First-principles data

DFT (PBEsol) run on Zn-Si co-doped wurtzite AlN with 8.33% Zn and 8.33% Si on the cation sites, (0001) film at 0% biaxial strain, one quasi-random Al40Zn4Si4N48 cell, uniform polarization reversal through the layered hexagonal structure (remark: the same calculation in r2SCAN+rVV10 missed its lab check; real films switch at far lower fields) finished: forward-switching intrinsic Ec, from the steepest gradient of the energy–polarization path = 35.8 MV/cm, homogeneous-switching coercive field from the path's steepest slope, backward = 36.4 MV/cm
r2SCAN+rVV10 run on MeSO3H adsorbed on bare Cu(111), coverage 1.14 per nm², intact finished: E_def(surface) = 0.04 eV, ΔE_def of the adsorbate = 0.10 eV, E_int between the deformed adsorbate and surface = -0.85 eV, adsorption energy contribution from nonlocal vdW correlation = -0.32 eV